GW (G0W0 from r²SCAN) gives ZnSnAsP (I2₁2₁2₁, No. 24) a theoretical smallest direct gap of 1.14 eV, a quasiparticle renormalization factor Z at the VBM of 0.75, a quasiparticle weight at the conduction band minimum of 0.76, a theoretical band gap with SOC of 1.08 eV and a theoretical Eg^dir (with SOC) of 1.08 eV. r²SCAN predicts that the Ta-Ga-Sn compound Ta₅GaSn₂ (I4/mcm, No. 140) has a V/N of 18 Å^3/atom. r²SCAN gives the Tm-Os compound Tm₃Os (Pnma, No. 62) an enthalpy of formation of -0.4 eV per atom. HSE06 predicts that the hafnium zirconium palladium arsenide Hf₂ZrPd₄As₄ (Pm, No. 6) has a theoretical band gap of 0.0 eV. r²SCAN gives the Ti-Mn compound Ti₅Mn₇ (P-3m1, No. 164) an enthalpy of formation of -0.1 eV per atom. r²SCAN gives the uranium ruthenium carbide U₂RuC₂ (I4/mmm, No. 139) an intensity reflection coefficient at 450 nm of 53 %, an intensity reflection coefficient at 550 nm of 53 %, an intensity reflection coefficient at 633 nm of 54 % and an intensity reflection coefficient at 650 nm of 56 %. r²SCAN shifted to the HSE06 gap gives lanthanum nitride (Pmmn, No. 59) a theoretical energy difference ΔE (absorption onset minus band gap) of 0.21 eV, an energy at which direct absorption first reaches 10 per micrometre of 1.47 eV, a direct-transition absorption coefficient α(589 nm) of 19 per μm and an ideal solar cell efficiency for a 0.5 μm thick absorber with direct absorption only of 24.9 %. r²SCAN predicts that Nb₆CS₂ (P2₁/c, No. 14) has a DOS at the Fermi level of 0.47 per eV per atom. HSE06 gives the sodium lead manganese bromide Na₂PbMnBr₈ (P2/m, No. 10) a theoretical band gap of 0.2 eV. r²SCAN gives CsTlSiF6 (P312) a Vzz at the Si nucleus of 0.105 ×10²¹ V/m², a quadrupole asymmetry parameter for silicon of 0.00, a Vzz at the F nucleus of 11.7 ×10²¹ V/m² and a quadrupole asymmetry parameter for fluorine of 0.13. r²SCAN shifted to the HSE06 gap predicts that the gallium rhodium molybdenum oxide GaRhMoO₆ (P4₂nm, No. 102) has a long-wavelength index of refraction of 2.88, a high-frequency dielectric constant of 8.30, a RI at 589 nm of 3.45, a birefringence in the long-wavelength limit of 0.043, an optical birefringence at 589 nm of 0.015 and an energy at which direct absorption first reaches 1 per micrometre of 1.60 eV. r²SCAN predicts that the scandium hafnium sulfide ScHf₄S₈ (R-3m, No. 166) has a mean Bader charge on scandium atoms of 1.76 e, a mean Bader charge on hafnium atoms of 2.08 e and a mean Bader charge on sulfur atoms of -1.26 e. r²SCAN+rVV10 gives PaBrCl4 (Pnnm) a mean energy of the filled chlorine 3p states measured from the valence band edge of -1.23 eV. HSE06 gives CsCoRhSe3 (P21/m) a theoretical band gap of 1.8 eV. r²SCAN+rVV10 gives KTlTe (Pnma) an enthalpy of formation of -0.8 eV per atom. r²SCAN predicts that the iron zinc antimonide FeZnSb₂ (P-3m1, No. 164) has a DOS at the Fermi level of 0.56 per eV per atom.